crystal & system & theory & remark & result \\
\hline
OH-terminated amorphous HfO$_2$ (6.7 OH nm⁻²) & reaction C6H6N* + H2O → aniline + OH* at a full inhibitor layer of aniline (bound by aniline + OH* → C6H6N* + H2O; 4.2 per nm²), 1.19 nm² cell & r2SCAN+rVV10 & one patch of a glass that a learned potential made & Bader net atomic charge of the reacting N at the saddle point -1.25 e; Bader net atomic charge of the reacting O at the saddle point -1.26 e; Bader net atomic charge of the reacting H at the saddle point 0.49 e \\
bare TiN(100) & reaction [C6H5N]H* + NiCp2 → [C6H5N]Ni(C5H5)* + CpH (NiCp2 = bis(cyclopentadienyl)nickel) at a full inhibitor layer of aniline (bound by aniline → C6H6N* + ½ H2; 4.5 per nm²), less one molecule per cell,, 1.78 nm² cell & r2SCAN+rVV10 & a spectator ligand has slipped on or left its metal & Bader net atomic charge of the reacting N at the saddle point -1.28 e; Bader net atomic charge of the reacting H at the saddle point 0.30 e; Bader net atomic charge of the reacting Ni at the saddle point 0.95 e; Bader net atomic charge of the reacting C at the saddle point -0.24 e \\
Ru(0001) (clean surface) & reaction [C6H5N]H* + NiCp2 → [C6H5N]Ni(C5H5)* + CpH (NiCp2 = bis(cyclopentadienyl)nickel) at a full inhibitor layer of aniline (bound by aniline → C6H6N* + ½ H2; 1.9 per nm²), less one molecule per cell,, 1.57 nm² cell & r2SCAN+rVV10 & a spectator ligand has slipped on or left its metal & Bader net atomic charge of the reacting N at the saddle point -1.11 e; Bader net atomic charge of the reacting H at the saddle point 0.30 e; Bader net atomic charge of the reacting Ni at the saddle point 0.58 e; Bader net atomic charge of the reacting C at the saddle point -0.14 e \\
amorphous Si$_3$N$_4$ surface with 4.3 NH$_2$ nm⁻² and 4.3 NH nm⁻² & reaction N-H* + Ru(EtCp)2 → N-Ru(EtCp)* + EtCpH (Ru(EtCp)2 = bis(ethylcyclopentadienyl)ruthenium) at a full inhibitor layer of pinacolborane (bound by HBpin + H* → BC6H12O2* + H2; 1.7 per nm²), 1.16 nm² cell & r2SCAN+rVV10 & one patch of a glass that a learned potential made; the slab has a lower form & Bader net atomic charge of the reacting N at the saddle point -1.61 e; Bader net atomic charge of the reacting H at the saddle point 0.28 e; Bader net atomic charge of the reacting Ru at the saddle point 0.77 e; Bader net atomic charge of the reacting C at the saddle point -0.14 e \\